Calculated properties

Calculations on the gas-phase ion-pair formation e⁻ + MoO(OMe)2 → MoO(OMe)⁻ + OCH3⁺ (rearranged) + e⁻ with PBE0-D3(BJ)//ωB97X-D3(BJ) (remark: not checked against measurements; a ground state's spin is unsure) yield a 0 K thermochemical threshold energy of 10.14 eV.
Calculations on the gas-phase dissociative electron attachment e⁻ + GeMe3(NC4H8) → GeMe2(NC4H8) + CH3⁻ (ligand: pyrrolidino) with ωB97M-V//ωB97X-D3(BJ) (remark: not checked against measurements) yield a 0 K thermochemical threshold energy of 3.27 eV.
Calculations on the gas-phase dissociative ionization e⁻ + GaCl2(PH3) → GaCl(PH3)⁺ + Cl + 2 e⁻ with CCSD(T)//ωB97X-D3(BJ) (remark: not checked against measurements) yield a 0 K thermochemical threshold energy of 10.64 eV.
With B2GP-PLYP-D3(BJ)//ωB97X-D3(BJ), we obtain for the gas-phase dissociative ionization e⁻ + SiMe2(NH2)2 → SiMe2(NH2)⁺ + NH2 + 2 e⁻ (remark: not checked against measurements) a 0 K thermochemical threshold energy of 10.26 eV.
With CCSD(T)//ωB97X-D3(BJ), we obtain for the gas-phase dissociative ionization e⁻ + nBuSH → CH3CH2CH2CHSH + H⁺ + 2 e⁻ (parent molecule: 1-butanethiol) (remark: not checked against measurements) a 0 K thermochemical threshold energy of 17.58 eV.
With CCSD(T)//ωB97X-D3(BJ), we obtain for the gas-phase dissociative ionization e⁻ + SF3Br → SF3⁺ + Br + 2 e⁻ (remark: not checked against measurements) a 0 K thermochemical threshold energy of 10.01 eV.
With ωB97M-V//ωB97X-D3(BJ), we obtain for the gas-phase dissociative electron attachment e⁻ + MeSH → CH2SH + H⁻ (parent molecule: methanethiol) (remark: not checked against measurements) a 0 K thermochemical threshold energy of 3.25 eV.
With B2GP-PLYP-D3(BJ)//ωB97X-D3(BJ), we obtain for the gas-phase dissociative electron attachment e⁻ + AlH2Et → AlH2⁻ + C2H5 (remark: not checked against measurements) a 0 K thermochemical threshold energy of 2.26 eV.